Calculated properties

Q: What does r2SCAN+rVV10 give for the (120) facet of Sc5Te4 [I4/m]?
A: The work function φ is 3.28 eV.

Q: What does r2SCAN+rVV10 give for CaBr2·2H2O [Pbcn]?
A: The calculated density is 2.73 g/cc, the energy relative to the most stable decomposition products is 8 meV atom⁻¹ and the cohesive energy (E_coh) is 3.74 eV per atom.

Q: What does r2SCAN+D4 give for Li2V4O11 [C2]?
A: The total magnetic moment per atom is 0.00 μB/atom.

Task: estimate the r2SCAN result for Fe5Ir7 [Cmmm].
Answer: max. atomic moment 3.07 μB, μ_0M_s 0.16 T and absolute spin polarisation at the Fermi level 8 %

Q: What does r2SCAN+U give for BaNiTeO6 [P312]?
A: The average volume per atom is 14.3 Å³/atom.

Q: What does PBEsol give for the (100) facet of CaNiIn4 [Cmcm] (spin-restricted)?
A: The surface energy is 0.92 J/m^2.

Task: estimate the r2SCAN result for Zr9TiIn2 [Pmmm].
Answer: shear modulus 36 GPa and Young's modulus (Y) 96 GPa

Task: estimate the HSE06 result for Cu2NiSiO5 [C2/m] (remark: with a line 86% as strong at 884 cm⁻¹).
Answer: frequency ω of the mode with the highest IR intensity at the HSE06 level 946 cm-1

Q: What does r2SCAN give for Zr5Bi [C2/m]?
A: The E_form is -0.11 eV per atom.

Q: What does r2SCAN+rVV10 give for the (001) facet of perovskite CaZrS3 [Pnma]?
A: The surface energy is 0.85 J/m^2.

Task: estimate the Meep, on r2SCAN with the gap of HSE06 result for AgMg2GaSe4 [I-42m].
Answer: metalens zone efficiency at 532 nm 62.2 %

Q: What does an optimally tuned hybrid (PBE-based, with a spin-orbit correction) give for delafossite YCuO2 [R-3m]?
A: The calculated direct–fundamental bandgap difference (optimally tuned hybrid functional) is 0.09 eV.

Task: estimate the r2SCAN+rVV10 result for Sn4Se3S [Pmn21].
Answer: calculated density 5.71 g/cc, energy relative to the most stable decomposition products 54 meV atom⁻¹ and cohesive energy (E_coh) 3.54 eV per atom

Task: estimate the r2SCAN result for Ag2GeO3 [P212121].
Answer: lattice contribution to the thermal conductivity along a at 300 K (Boltzmann transport, r2SCAN functional) 1.58 W m-1 K-1, lattice thermal conductivity along the b axis at 300 K (BTE, r2SCAN) 1.15 W m-1 K-1, κ_L along c at 300 K (r2SCAN-BTE) 1.37 W m-1 K-1, phonon mean free path at 50% cumulative lattice thermal conductivity at 300 K (BTE, r2SCAN) 11.1 nm, mean κ_lat at 300 K with no phonon–isotope scattering (r2SCAN phonon BTE) 1.37 W m-1 K-1 and four-phonon scattering rate of heat-carrying phonons normalized to their total rate at 300 K (Boltzmann equation, r2SCAN functional) 11.6 %

Task: estimate the PBEsol result for CaGa10O16 [R3m] (temperature: 300, grain: 20).
Answer: κ_L in the highest-conductivity direction (BTE, PBEsol, 300 K) 5.70 W m-1 K-1, orientation-averaged κ_ph at 300 K with all elements monoisotopic, from PBEsol Boltzmann transport 4.65 W m-1 K-1, proportion of heat-carrying phonon scattering caused by 4-phonon interactions at 300 K (Peierls-Boltzmann equation, DFT-PBEsol) 6.8 %, Λ_50 (PBEsol phonon BTE, 300 K) 38.9 nm, κ_L along a at 300 K (PBEsol, phonon BTE) 4.11 W m-1 K-1 and b-axis lattice thermal conductivity κ_lat at 300 K (PBEsol, phonon BTE) 4.11 W m-1 K-1

Task: estimate the an optimally tuned hybrid (PBE-based) result for monoclinic Cu2GeS3 [Cc].
Answer: tuned SR EXX fraction 23.7 % and Wannier function spread (tuning orbital) 3.31 Å²